The complex formed by an O-site vacancy and a C substitutional on O in monoclinic ordered Hf$_{0.5}$Zr$_{0.5}$O$_2$ (Pc) (polar orthorhombic host with alternating hafnium and zirconium (001) planes, +2 charge state, on two oxygen sites, one with 2 Hf neighbors at 2.04–2.14 Å and 1 Zr at 2.17 Å, one with 2 Zr at 2.03–2.16 Å and 1 Hf at 2.13 Å) was studied in r²SCAN (remark: such values missed their lab check, which had only other elements), where its initial-state shift in Zr 3d core-electron binding energy (ΔCEBE) from its perfect-crystal value, for a single atom 2.4 Å from the defect center equals -0.27 eV, its initial-state shift in Zr 3d core-electron binding energy (ΔCEBE) from its perfect-crystal value, for a single atom 3.6 Å from the defect center equals 0.35 eV and its initial-state shift in Zr 3d core-electron binding energy (ΔCEBE) from its perfect-crystal value, for a single atom 3.8 Å from the defect center equals 0.28 eV.